We ran LAK on r2SCAN geometries on ZnO:Nb (P6_3mc, N_Nb = 5.9×10²⁰ cm⁻³, substitutional on 1.39% of the Zn sublattice) (periodic array of neutral dopants, at the undoped r2SCAN lattice, site symmetry m, no spin-orbit coupling) (remark: not checked against measurements; another form is close in energy, and other methods may prefer it) and found that its EF − EC is 1.164 eV.
When α-Ga2O3 (R-3c) with H on 2.08% of the O sites (1.3×10²¹ cm⁻³) (periodic array of neutral dopants, at the undoped r2SCAN lattice, no spin-orbit coupling) is calculated with TASK on r2SCAN geometries (remark: not checked against measurements), the Fermi level relative to the conduction band minimum in the rigid-band model of the undoped host with the same number of electrons is 1.208 eV and the density of states at the Fermi energy for a rigid-band model of the pristine host with equal electron density is 2e+21 per eV per cm³.
We ran HSE06 on r2SCAN geometries on InGaZnO4 (R3m) with Sb on 11.1% of the Zn sites (1.4×10²¹ cm⁻³) (crystal with Ga and Zn in separate layers, periodic array of neutral dopants, at the undoped r2SCAN lattice, site symmetry m, no spin-orbit coupling) (remark: not checked against measurements; another form is close in energy, and other methods may prefer it) and found that its EF relative to the CB edge (undoped host, equal number of excess electrons, jellium countercharge) is 1.374 eV.
When BAs (F-43m) at 3.12% S occupancy of the As site (1.1×10²¹ S atoms per cm³) (periodic array of neutral dopants, at the undoped r2SCAN lattice, no spin-orbit coupling) is calculated with HSE06 on r2SCAN geometries (remark: not checked against measurements), the EF − EC is 0.289 eV.
We ran LAK on r2SCAN geometries on MgZnO2 (Pmc21) with F on 3.12% of the O sites (1.3×10²¹ cm⁻³) (ordered alloy, periodic array of neutral dopants, site beside 2 Mg and 2 Zn, at the undoped r2SCAN lattice, site symmetry m, no spin-orbit coupling) (remark: not checked against measurements; another form is close in energy, and other methods may prefer it) and found that its Fermi level relative to the conduction band minimum in the rigid-band model of the undoped host with the same number of electrons is 1.084 eV and its density of states at the Fermi energy for a rigid-band model of the pristine host with equal electron density is 2.3e+21 per eV per cm³.
When cubic SiC (3C, F-43m) with 6.25% of the carbon atoms replaced by selenium (3.0×10²¹ cm⁻³) (periodic array of neutral dopants, at the undoped r2SCAN lattice, no spin-orbit coupling) is calculated with HSE06 on r2SCAN geometries (remark: not checked against measurements; the Fermi level is uncertain), the EF − EC is 1.209 eV.
When Cl_O-doped MgZnO2 (Pmc21) at 6.25% site fraction, 2.6×10²¹ Cl/cm³ (ordered alloy, periodic array of neutral dopants, site beside 2 Mg and 2 Zn, at the undoped r2SCAN lattice, site symmetry m, no spin-orbit coupling) is calculated with TASK on r2SCAN geometries (remark: not checked against measurements; another form is close in energy, and other methods may prefer it), the EF − EC is 1.463 eV.
We ran LAK on r2SCAN geometries on substitutionally Cl-doped w-CdS (P6₃mc), Cl_S at 2.78% site fraction of the S sublattice, 5.5×10²⁰ cm⁻³ (periodic array of neutral dopants, at the undoped r2SCAN+rVV10 lattice, no spin-orbit coupling) (remark: not checked against measurements) and found that its EF − EC is 0.870 eV.
We ran TASK on r2SCAN geometries on cubic SrTiO3 (Pm-3m) with H on 1.23% of the O sites (6.2×10²⁰ cm⁻³) (periodic array of neutral dopants, at the undoped r2SCAN lattice, no spin-orbit coupling) (remark: not checked against measurements) and found that its EF relative to the CB edge (undoped host, equal number of excess electrons, jellium countercharge) is 0.103 eV.
We ran HSE06 on r2SCAN geometries on cubic ZnS (F-43m) with Cl on 6.25% of the S sites (1.6×10²¹ cm⁻³) (periodic array of neutral dopants, at the undoped r2SCAN lattice, no spin-orbit coupling) (remark: not checked against measurements; the sampled k-points may miss some valleys) and found that its EF relative to the CB edge (undoped host, equal number of excess electrons, jellium countercharge) is 1.279 eV.
We ran HSE06 on r2SCAN geometries on Ga_Mg-doped MgZnO2 (Pmc21) at 12.5% site fraction, 2.6×10²¹ Ga/cm³ (ordered alloy, periodic array of neutral dopants, at the undoped r2SCAN lattice, no spin-orbit coupling) (remark: not checked against measurements) and found that its Fermi level relative to the conduction band minimum in the rigid-band model of the undoped host with the same number of electrons is 1.589 eV and its density of states at the Fermi energy for a rigid-band model of the pristine host with equal electron density is 3.3e+21 per eV per cm³.
When GaAlAs2 (P-4m2) with Te on 3.12% of the As sites (6.8×10²⁰ cm⁻³) (ordered alloy, periodic array of neutral dopants, at the undoped r2SCAN lattice, no spin-orbit coupling) is calculated with LAK on r2SCAN geometries (remark: not checked against measurements; the sampled k-points may miss some valleys), the EF relative to the CB edge (undoped host, equal number of excess electrons, jellium countercharge) is 0.388 eV.
When Se-site-doped ZnSe (F-43m) with 3.4×10²⁰ Br atoms per cm³ (1.56% of that sublattice) (periodic array of neutral dopants, at the undoped r2SCAN lattice, no spin-orbit coupling) is calculated with LAK on r2SCAN geometries (remark: not checked against measurements), the EF relative to the CB edge (undoped host, equal number of excess electrons, jellium countercharge) is 0.803 eV.
When cubic SrTiO3 (Pm-3m) doped with Y on 3.7% of the Sr sites (6.2×10²⁰ cm⁻³) (periodic array of neutral dopants, at the undoped r2SCAN lattice, no spin-orbit coupling) is calculated with r²SCAN (remark: not checked against measurements; forms that distort the whole host were lower), the Fermi level relative to the conduction band minimum in the rigid-band model of the undoped host with the same number of electrons is 0.112 eV and the density of states at the Fermi energy for a rigid-band model of the pristine host with equal electron density is 9.3e+21 per eV per cm³.
We ran r²SCAN on cubic BN (F-43m) with S on 1.56% of the N sites (1.3×10²¹ cm⁻³) (periodic array of neutral dopants, at the undoped r2SCAN lattice, no spin-orbit coupling) (remark: not checked against measurements) and found that its EF − EC is 0.460 eV.
When rutile GeO2 (P42/mnm) doped with Cl on 3.12% of the O sites (2.2×10²¹ cm⁻³) (periodic array of neutral dopants, at the undoped r2SCAN lattice, no spin-orbit coupling) is calculated with r²SCAN (remark: not checked against measurements), the EF − EC is 1.482 eV.